Computed values

Crystal & Space group & Case & Theory & Result \\
\hline
tetragonal MgAg$_{2}$Cu & I4/mmm, No. 139 & -1.2% equibiaxial strain in (110) & EAM (force field) & volume 16.8 Å³/atom \\
tetragonal Al$_{2}$Se$_{2}$Te & I4$_{1}$md, No. 109 & - & OFR2 & formation energy per atom -0.78 eV/atom \\